compound, symmetry, case, functional, remark, energy of substitution [eV]
Rb2NbCl6, Fm-3m, "Te substituting for Cl, 1 in 24", DFT (r2SCAN), -, 1.95
pyrite-type GeN₂, -, "Bi(Ge) center, 1 out of 8", DFT (r2SCAN), -, 5.09
orthorhombic HgAg₂SiS₄, "Pmn2₁, no. 31", "In(Hg) center, 1 out of 4", PET-MAD-S 1.6 (machine-learned potential), -, -0.73
cubic OsYRa₂O₆, "Fm-3m, no. 225", "Ba(Ra) center, 1 out of 8", DFT-PBEsol, not the ground state, -0.33
W2Ru5Co, Amm2, "Mo substituting for W (site 1 of 2), 1 in 8", DFT (LDA), doubtful: it includes the strain energy of another functional's geometry, 0.03
orthorhombic TiMg₂O₄, "Pbam, no. 55", "vanadium on the Ti site, 1 out of 4", DFT-PBEsol, -, 2.43
cubic Ca₃SbBr₃, "Pm-3m, no. 221", "Si(Sb) center, 1 out of 4", DFT (r2SCAN), -, 2.76
orthorhombic MgGeN₂, -, "Sn(Ge) center, 1 out of 8", DFT (r2SCAN), -, 1.19
tetragonal Pd₅YMgP₂, "P4/mmm, no. 123", "Co(Pd) center (14-fold site), 1 out of 20", r2SCAN+rVV10, -, 1.53
tetragonal Pd₆TaTe, "P4/mmm, no. 123", "Fe(Pd) center (next to 8 Pd and 4 Ta), 1 out of 24", DFT-PBEsol, -, 0.83
HfIr5Al4, P4/mmm, "Ru substituting for Ir (13-fold site), 1 in 20", DFT-PBEsol, -, 0.68
tetragonal Al₅Ni₄Ti, "P4/mmm, no. 123", "Zn(Ni) center (site 2 of 2), 1 out of 16", r2SCAN+rVV10, -, 1.42
hexagonal Ga₂Cu₃Sc, "P6₃/mmc, no. 194", "Ti(Sc) center, 1 out of 6", PET-OMat-S (machine-learned potential), -, 0.69
tetragonal Co₂Ti₃, "P4/mmm, no. 123", "Ir(Co) center (13-fold site), 1 out of 16", SevenNet-0 (machine-learned potential), -, -0.85
tetragonal Pb₅SSe₄, "I4/m, no. 87", "Sb(Pb) center (next to 2 S and 4 Se), 1 out of 15", optB88-vdW, doubtful: it includes the strain energy of another functional's geometry, 1.62
Mo4S2Se3Te3, P1, "As substituting for Te (site 3 of 3), 1 in 6", DFT (LDA), doubtful: it includes the strain energy of another functional's geometry, 0.66
ZrCuAl2, C2/m, "Ta substituting for Zr (16-fold site), 1 in 9", DFT (r2SCAN), -, 0.82
rhombohedral FeV₃Nb₂, "R-3m, no. 166", "Zn(Fe) center, 1 out of 4", DFT (r2SCAN), -, 0.36
trigonal Nb₃TiZr₂N₆, "P3m1, no. 156", "C(N) center (site 3 of 6), 1 out of 24", DFT-PBEsol, -, 1.81
cubic Ge₃P₄, "P-43m, no. 215", "B(Ge) center, 1 out of 24", DFT (r2SCAN), -, 0.81
monoclinic PtLaGeSi, "P2₁/m, no. 11", "As(Ge) center, 1 out of 8", DFT (r2SCAN), -, -0.49
trigonal Pt₂TiS₂Se₄, "P-3m1, no. 164", "I(Se) center (site 1 of 2), 1 out of 16", r2SCAN+SOC, doubtful: it includes the strain energy of another functional's geometry, 0.88
rhombohedral InCaB₂O₆, "R-3, no. 148", "Ga(In) center, 1 out of 4", MACE-MPA-0 (machine-learned potential), -, -0.32
Sn₄HfSSe₉, -, "P(Se) center (site 2 of 9) in a sheet, 1 out of 18", mBEEF, doubtful: it includes the strain energy of another functional's geometry, 2.30
tetragonal FeMn₂GeN, "I4/mcm, no. 140", "Sn(Ge) center, 1 out of 8", DFT (r2SCAN), doubtful: it relaxed to a cell whose proportions differ from the given one's by over 8%, 0.27
tetragonal Mn₂B, "I4/mcm, no. 140", "vanadium on the Mn site, 1 out of 16", DFT-PBEsol, -, -0.26
monoclinic Ge₂BiSb₃Te₈, "Cm, no. 8", "Hg(Sb) center (site 2 of 3), 1 out of 9", r2SCAN+rVV10, -, 0.16
chalcopyrite CuBSe₂, "I-42d, no. 122", "Ga(Cu) center, 1 out of 8", OFR2, doubtful: it includes the strain energy of another functional's geometry, 2.47
D03 GaFe₃, -, "Au(Fe) center (next to 4 Fe and 4 Ga), 1 out of 24", SevenNet-l3i5 (machine-learned potential), -, 0.87
Ge8SSe5Te2, Pm, "Bi substituting for Te (site 2 of 2), 1 in 4", r2SCAN+rVV10, -, 1.46
CaCo2SiP, I4mm, "Fe substituting for Co, 1 in 10", optPBE-vdW, doubtful: it includes the strain energy of another functional's geometry, 0.07
anatase (TiO₂), -, "Mg(Ti) center, 1 out of 10", DFT (r2SCAN), -, 6.72